Calculated properties

| Compound | System | Functional | Upward displacement of the Cl atom at 10.26 fs [Å] | Upward displacement of the Cl atom at 23.04 fs [Å] | Upward displacement of the Cl atom at 39.39 fs [Å] | Upward displacement of the Cl atom at 57.44 fs [Å] | Upward displacement of the Cl atom at 85.27 fs [Å] |
|---|---|---|---|---|---|---|---|
| Si(111) surface with every top-layer atom capped by a single Cl | recoil ejection of Cl from the surface, outermost Cl atom with 1 Cl-Si bond to the surface, 4.977 eV recoil along the outward surface normal, 1.15 nm² cell, 0 K, single trajectory | r2SCAN molecular dynamics | 0.51 | 1.04 | 1.57 | 2.00 | 2.52 |